Hf2CuIn (space group I4/mmm) by HSE06 => theoretical energy band gap 0.00 eV
(10-10) Y₃CuAl₃Ge₂ surface (space group P-62m), 18.1 Å thick by r2SCAN => DOS within ~0.2 eV of EF 0.383 states/eV per atom
K2BC3N3 (space group Fdd2), (010) surface, 6.6 Å film by HSE06 => specific surface energy 0.17 J/m^2
KLi2F3 (space group I4/mmm) by N12-SX => theoretical smallest direct gap 9.586 eV, harmonic average of the effective mass of holes over crystal directions 2.178 mₑ